Simulation summary

At the r2SCAN level, tetragonal Mg5RhAg in P4/mmm shows a DOS within ~0.4 eV of E_F of 0.384 states/eV per atom. According to BLYP, the point defect O_{i}^× in monoclinic Sc6Sb5Se in C2/m (simulation box of 36 atoms) has a DOS within ~0.4 eV of E_F of 0.239 states/eV per atom. At the HSE12s level, PtAg8 in I4/mmm shows a DOS within ~0.4 eV of E_F of 0.185 states/eV per atom. According to TASK, the point defect Ag_{Cu} in cubic Pt7Cu in Fm-3m (1-in-4 replacement) has a DOS within ~0.4 eV of E_F of 1.073 states/eV per atom. At the vdW-DF-C09 level, CuGa2Te4 in I-42m shows a DOS within ~0.4 eV of E_F of 0.429 states/eV per atom. According to r2SCAN, a neutral H interstitial in Hf6NiSe2 in P31m (27-atom cell) has a DOS within ~0.4 eV of E_F of 0.538 states/eV per atom. According to HSE06, orthorhombic Ca2Ni4ZnP3 in C222 has a DOS within ~0.4 eV of E_F of 0.355 states/eV per atom. At the HSE06 level, orthorhombic TaMoRuRh5 in Amm2 shows a DOS within ~0.4 eV of E_F of 0.456 states/eV per atom. According to HSEsol, the point defect Mn_{Ta} in trigonal TaNb2MoC2 in P3m1 (1-in-4 replacement) has a DOS within ~0.4 eV of E_F of 0.294 states/eV per atom, a spin polarization near the Fermi level of 11.49 %, a total spin moment m_s of the cell of 2.755 μB and a maximum site-projected spin moment of 3.562 μB. At the r2SCAN level, tetragonal Co4NiSi5 in P4/m (remark: doubtful: the run may have ended in a false, metastable or unconverged electronic or spin state) shows a DOS within ~0.4 eV of E_F of 0.465 states/eV per atom, a spin polarization near the Fermi level of -23.14 % and a maximum site-projected spin moment of 0.476 μB. At the HSE06+D3(BJ) level, the point defect Cl_{Se} (site 1 of 7) in trigonal ordered PtSe1.75Te0.25 in P3m1 (1-in-21 replacement) shows a DOS within ~0.4 eV of E_F of 0.215 states/eV per atom. At the rev-vdW-DF2 level, the point defect Ca_{Mg} in cubic MgRhPdZn in F-43m (1-in-8 replacement) shows a DOS within ~0.4 eV of E_F of 0.323 states/eV per atom. According to r2SCAN, orthorhombic TiHfCN in Pmm2 has a DOS within ~0.4 eV of E_F of 0.273 states/eV per atom. According to PBEsol, the point defect Ir_{Pt} (next to 3 Pd and 9 Pt) in hexagonal Pt6Pd2Cu in P-6m2 (dopant: Ir, 16.7%) has a DOS within ~0.4 eV of E_F of 1.299 states/eV per atom. At the r²SCAN+SOC level, the point defect V_{Ti}^× in triclinic TiTaNb3 in P-1 (simulation box of 30 atoms) shows a DOS within ~0.4 eV of E_F of 1.334 states/eV per atom. According to r2SCAN, hexagonal NiSn in P63/mmc has a DOS within ~0.4 eV of E_F of 0.454 states/eV per atom.